crystal	case	method	Cu–O(carboxyl) distance [Å]	minimum Cu–O(H2O) bond distance [Å]	largest Cu–Ow bond distance [Å]
[Cu(C8H4O4)(H2O)5]⁰(aq)	octahedral, doublet, ligand bound by 1 carboxyl O; ligand, in any protonation state: phthalate	B3LYP-D4/C-PCM with no outer waters	1.944	2.038	2.358